one-shot HSE06 on r²SCAN+rVV10 orbitals and geometries run on free-standing (101) slab of polar orthorhombic (Pca21) ZrO2 with 8 cation layers, polar axis along c, under -3% biaxial strain, 1 OH⁻ adsorbed on the positive surface and 1 H⁺ on the negative surface per 35 Å² cell (remark: not checked against measurements; sensitive to the arrangement of H; the k-mesh can miss a band edge) finished: EA (bulk band edge, positive polar face) = 1.49 eV, electron affinity χ of the negatively poled surface, referenced to the bulk conduction band minimum = 1.56 eV